According to rev-vdW-DF2, CH3CHCHCH2 on Rh(100) has a d_min(C–Rh), adsorbate C to surface Rh of 2.10 angstrom and a d_max(C-C) within the adsorbate of 1.50 angstrom.
According to HSE06 ΔSCF on r2SCAN geometries, a H interstitial complexed with Hf-site La (H_i–La_Hf) in hafnon (hafnium silicate) (charge 0, atom: O with 1 H at 1.00 Å, 1 Si at 1.70 Å, 1 Hf at 2.35 Å and 1 La at 2.58 Å, 1.0 Å from the defect) (remark: such values missed their lab check) has an O 1s core-level shift relative to the perfect crystal of 2.35 eV.
At the r2SCAN+rVV10 level, HfO2 in the monoclinic P21/c phase, anion-doped with Se on 6.25% of anion sites (fully relaxed Hf32O60Se4 supercell) shows a ⟨Z*⟩ of Hf of 5.20 e, a ⟨Z*⟩ of O of -2.65 e and a ⟨Z*⟩ of Se of -1.85 e.
According to harmonic transition-state theory on optB88-vdW//rev-vdW-DF2, the Si3H8* + Cl* → SiH3SiH2SiH2* + HCl* step on Si-terminated Mo3Si(110) bearing a Cl precoverage of 8.9 atoms per nm² (in-plane cell area 1.35 nm²) (remark: the same calculation in rev-vdW-DF2 missed its lab check on clean surfaces' barriers; the surface itself rearranges; the layer rearranges into a higher form than its reference, and a lower one may exist; an adsorbed state may be short-lived; the barrier may be too high, as the path starts above the reactants' lowest state) has a log10 of the reverse rate constant in s⁻¹ at 300 °C, per site at unit coverages of -20.3.
According to r2SCAN molecular dynamics, the recoil ejection of Si(OH)2 from the surface of originally bare, Si–O–Si-bridged α-quartz SiO2(0001) to which HF has been added at 4.9 per nm² (outward momentum normal to the surface imparted to the entire Si(OH)2 moiety, attached via 2 Si–O bonds with its Si lying 1.32 Å beneath the topmost atom, 1.44 nm² simulation cell, 0 K) (remark: not checked against measurements) has an est. post-escape outward K.E. of SiO(OH)2 (recoil energy 19.47 eV) of 0.67 eV and an est. post-escape outward K.E. of SiO(OH)2 (recoil energy 20.54 eV) of 1.05 eV.
At the LAK on r2SCAN geometries level, a Zn atom (neighbours O at 1.96, 1.97, 2.04 and 2.05 Å; nearest metal Zn at 2.65 Å; 3.93 Å from the defect) at an O vacancy (charge +2; the missing O was bonded to 2 Ga and 1 Zn; nearest metals Ga at 3.0 Å, Zn at 3.0 Å, Ga at 3.0 Å, Ga at 3.0 Å and Ga at 3.7 Å) in amorphous oxide of Ga and Zn in the atomic ratio 1:1 (remark: such values missed their lab check; a learned potential made the glass; includes a lasting rearrangement of the glass) shows a ⁶⁷Zn quadrupolar coupling constant C_Q of -17.2 MHz and a quadrupolar asymmetry parameter η_Q of 0.77.
At the PBEsol + non-self-consistent spin-orbit coupling on rescaled r2SCAN geometries level, a freestanding 3.12 nm (111) film of purple plague (space group Fm-3m, #225) ([10-1] transport at 300 K, 27 atomic layers, two Al-terminated surfaces with an as-cut outer Al–Au interlayer distance of 0.87 Å) (remark: not checked against measurements) shows a ballistic conductance normalised to width of 22.7 G₀/nm, a Sharvin conductance per unit area of 0.564 ×10¹⁵ S/m², an area-normalized ballistic conductance relative to bulk of 0.847 and a bulk-normalized conductivity (CRTA, same τ as bulk) of 0.616.
According to rev-vdW-DF2, the reaction dmap* → CH3N(CH3)CH2C(CH3)O* + H* on Al-terminated NiAl(100) (dmap: 1-dimethylamino-2-propoxide) (remark: the barrier may be too low, as DFT didn't follow the whole path) has a stretched C-H bond length in the TS geometry (bond breaking) of 2.03 angstrom, a ν‡ (magnitude of the imaginary frequency, fixed slab) of 247 cm⁻¹, a net Bader charge on the adsorbate in the activated complex of -1.37 e and a zero-point energy correction to the forward activation energy of -0.21 eV.
At the LAK with a full core hole on r2SCAN geometries level, an O atom (neighbours Ga at 1.87 Å (which has 4 O), Zn at 1.97 Å (4 O), Zn at 2.00 Å (4 O), In at 2.20 Å (6 O)) in amorphous InGaZnO4 quenched at 3 K/ps (melt-quench model no. 7, without defects, 1 eV smearing, energy calibration from the experimental ZnO peak position) (remark: not checked against measurements; a learned potential made the glass) shows an O K-edge σ_abs at peak 1 of 3 of 1.10 Mb, a σ_peak (O K-edge, 2nd of 3 peaks) of 1.04 Mb and an absolute height of the 3rd of 3 oxygen K-edge absorption peaks of 0.31 Mb.
At the r2SCAN molecular dynamics level, the recoil ejection of Mo from the surface of monolayer MoS2 with an areal density of 2.9 nm⁻² of Cl substituted on the S sublattice (kick along the outward normal to the Mo atom, which has 4 Mo-S and 2 Mo-Cl bonds to the surface and lies 1.90 Å below the highest atom, 1.40 nm² cell at 0 K, one trajectory after a recoil of 12.14 eV, the departing fragment being the kicked atoms with any ligands that hung on them, less any that have broken away) shows a normal kinetic energy of the departing fragment at 140.9 fs of 1.57 eV, a normal kinetic energy of the departing fragment at 174.57 fs of 1.08 eV, a normal kinetic energy of the departing fragment at 211.35 fs of 0.41 eV, a normal kinetic energy of the departing fragment at 307.38 fs of 0.47 eV, a normal kinetic energy of the departing fragment at 369.62 fs of 0.67 eV and a normal kinetic energy of the departing fragment at 407.02 fs of 1.52 eV.
At the DFT-r2SCAN level, an In atom (with a share of the trapped electrons; neighbours O at 2.08, 2.12 and 2.17 Å; nearest metal Ga at 2.51 Å; 5.37 Å from the defect) at an O vacancy holding one H (charge -1; as H on metal; the missing O was bonded to 3 Ga; nearest metals Ga at 1.6 Å, Ga at 2.1 Å, Ga at 2.9 Å, In at 3.1 Å and In at 3.4 Å) in amorphous oxide of In and Ga in the atomic ratio 1:2 (remark: a learned potential made the glass; metals trap two of the electrons, and in HSE06 such forms are almost never as stable as charge +1; includes a lasting rearrangement of the glass) shows a number of s electrons gained within the atom's sphere on introducing the defect of 0.20.
According to DFT-HSE06, Hf-site Ta complexed with Hf-site Ba (TaHf–BaHf) in monoclinic hafnium oxide (space group P21/c, #14) (total magnetic moment 0 μB for q = -1 and 1 μB for q = -2) (remark: the host also self-traps holes; such energies were too low in their lab check) has a vertical emission energy for radiative hole capture at charge state -2 of 4.05 eV.